Computed values

Within r2SCAN meta-GGA, Gd3GaO6 [Cmc21] is found to have a rigidity modulus of 62 GPa and a Young's modulus (Y) of 163 GPa.
LaCo2As2 [I4/mmm] was studied in r2SCAN meta-GGA, where its bulk modulus K equals 100 GPa.